First-principles data

* Ca3SnF2 in Cmcm, +1.6% biaxial strain in the (001) plane, other dimensions held: PBEsol (remark: without LO-TO splitting) highest phonon wavenumber at q = 0 (without LO–TO splitting) 389 cm^-1
* Ge2Pb5C in Pmm2: LDA DOS within ~0.2 eV of E$_{F}$ 0.359 states/eV per atom
* HfAl5 in Cmmm, +2% uniaxial strain along [001]: PBEsol (remark: without LO-TO splitting) highest phonon wavenumber at q = 0 (without LO–TO splitting) 313 cm^-1
* orthorhombic V$_{5}$Au in Cmmm: PBEsol DOS within ~0.2 eV of E$_{F}$ 0.947 states/eV per atom, shear modulus (VRH average) 76.43 GPa, VRH Young's modulus 203.7 GPa, orientationally averaged unscreened plasma frequency 3.883 eV, bulk resistivity × MFP, directional mean 10.67 10⁻¹⁶ Ω m², ν$_{VRH}$ 0.333